When Hf on Al's site in wurtzite AlN (P63mc) is calculated with PBE0, the transition level above valence band (+1/0) is 5.32 eV and the transition level above valence band (0/-1) is 5.83 eV.
When the neutral point defect V_Si in Al1 P3 Si1 (Pnma, no. 62) (Si-rich limit) is calculated with r2SCAN (remark: ends as P on Si's site beside a vacancy of P), the formation energy is 2.34 eV.